Computed values

r2SCAN gives Ba3PdIn2 (C2/c) a plasma energy ħω_p of 1.85 eV, a root mean square (RMS) electron velocity on the Fermi surface of 2.83 ×10⁵ m/s, a resistivity–mean free path product (ρλ) of 45.5 ×10⁻¹⁶ Ω m², a smallest principal plasma frequency of 1.19 eV, a largest principal value of ω_p of 2.69 eV and a ρλ product along the best axis of 24.3 ×10⁻¹⁶ Ω m².